crystal  space group  system  theory  net magnetic moment [μB per atom]
Fe5Co4Ge  C2/m  (100) surface, 11.5 Å film  r2SCAN meta-GGA  2.09